monoclinic Ga2ZnSnN4 (Pm, #6) by TASK → hole mass (harmonic mean over directions) 0.460 m_e
orthorhombic ordered MgS0.2Se0.8 (Immm, #71) by MGGAC (remark: doubtful) → electron effective mass 0.32 m_e
rhombohedral Ga4AlN2P3 (R3m, #160) by PET-MAD-S 1.6 (machine-learned potential) → elastic constant C44 54.97 GPa, Poisson's ratio (Hill average) 0.265, Vickers hardness (empirical estimate) 8.945 GPa, longitudinal speed of sound in a polycrystal 6.565 km/s, transverse speed of sound in a polycrystal 3.714 km/s, elastic Debye temperature 483.0 K
cubic LuZn (Pm-3m, #221), keeping the ZrZn lattice by r2SCAN+SOC → density of states within about 0.2 eV of the Fermi level 0.693 states/eV per atom, mean Fermi velocity 4.513 10⁵ m/s
Na2Be2SbAs (P-6m2), 1 + 1 superlattice by HSE12s → calculated band gap 1.3 eV
trigonal HfSnS4 (P3m1, #156) by MACE-MPA-0+D3(BJ) (machine-learned potential) → volume 22 Å³/atom
orthorhombic YTeBr (Pmmn, #59), (001) biaxial strain, ε∥ = +2%, ε⊥ = 0 by DD-RSH-CAM → calculated smallest direct gap 2.931 eV
Co9NiIr2 (P-62m) by r2SCAN+rVV10 → volume 11 Å³/atom
orthorhombic V2MoSi (Ama2, #40) by HSE06 → calculated band gap 0.0 eV
Cu3Au-type VPt3, under uniaxial strain of +1.5% in the [001] direction by HISS → calculated band gap 0.0 eV
hexagonal Ir3Pd3Ge2Si (P-6, #174) by PBEsol → formation energy -0.4 eV/atom
LaCo2B2 (I4/mmm), -1% biaxial strain in the (001) plane by HSE06 → lowest optical phonon at the zone centre (negative if imaginary) 123.2 cm⁻¹